{"compound": "surface reaction MoO2Br2_ad → MoO2Br_ad + Br_ad on Si-terminated Mo3Si(110) in the presence of 11.8 coadsorbed O per nm²", "system": "lateral cell area: 1.35 nm²", "method": "rev-vdW-DF2", "remark": "the layer has a lower arrangement that the search missed; the saddle has no imaginary mode on a rigid slab; the surface itself rearranges; the layer rearranges into a higher form than its reference, and a lower one may exist", "TS Mo···Br distance (bond cleavage) [Å]": 2.89, "total net Bader charge of the adsorbed species in the TS geometry [e]": -1.97, "E_ZPE(TS) − E_ZPE(IS) [eV]": -0.01}